Simulation summary

Mg4RuAg3 in P4/mmm by PET-OMat-S (machine-learned potential) → G_H 29.69 GPa, VRH Young's modulus 77.93 GPa, elastic stiffness c11 90.27 GPa, elastic stiffness c12 65.22 GPa, elastic stiffness c13 56.73 GPa, elastic stiffness c33 86.24 GPa